Computed values

rhombohedral NaS$_{2}$Y (R-3m, no. 166) by revPBE -> calculated lowest direct band-gap energy E$_{dir}$ 3.183 eV
(10-10) trigonal Hf$_{2}$N$_{3}$Ti surface (P-3m1, no. 164), slab thickness = 8.1 Å by PBEsol -> DOS within ~0.2 eV of E$_{F}$ 0.464 states/eV per atom